Simulation summary

crystal; space group; case; method; γ_surf [J/m2]
Y6Rh5Ga; Immm; (001)-oriented surface, film 7.2 angstroms in thickness; r2SCAN+rVV10; 1.54